According to PBEsol+D3, ordered InTe₀.₅Se₀.₂₅S₀.₂₅ (space group Cm) (remark: doubtful: the gap is so narrow that the bands may be inverted) has a mean electron effective mass of 0.08 m_e.
At the DFT-PBE level, tetragonal SrSnO3 (space group I4/mcm) shows a mean electron effective mass of 0.29 m_e.
According to GLLB-SC, zinc silicon nitride (ZnSiN₂) (space group R3m) has a mean electron effective mass of 0.26 m_e.
According to PBEsol+U, TlInV2O6 (space group R3) (remark: doubtful) has a mean electron effective mass of 2.85 m_e.